DFT results

Crystal	Space group	System	Theory	Result
α-quartz SiO2	P3221	Se on O's site, charge +1, spin 1/2, about C1 symmetry, nucleus: O with 2 Si at 1.62 Å, 3.12 Å from the atom with the most spin	DD-PBE0 on HSE06 geometries	Fermi contact hyperfine coupling a_iso of ¹⁷O -12.8 MHz; b(¹⁷O) in A∥ = a + 2b -3.30 MHz; eQV_zz/h at the ¹⁷O nucleus -5.49 MHz; integrated spin magnetization in the atom's Voronoi volume 0.025 electrons
monoclinic hafnium oxide	-	nitrogen–nitrogen complex (N_O–N_O), charge +1, spin 1/2, on the O site with 3 Hf at a mean 2.08 Å and the O site with 3 Hf at a mean 2.08 Å, about C1 symmetry, nucleus: O with 3 Hf at 2.05 to 2.11 Å, 2.72 Å from the atom with the most spin	HSE06 hybrid DFT	Fermi contact hyperfine coupling a_iso of ¹⁷O -6.67 MHz; b(¹⁷O) in A∥ = a + 2b -3.33 MHz; eQV_zz/h at the ¹⁷O nucleus -0.89 MHz; quadrupole asymmetry parameter 0.63; integrated spin magnetization in the atom's Voronoi volume 0.019 electrons; s contribution to the site's PAW-sphere spin magnetisation 0.001 electrons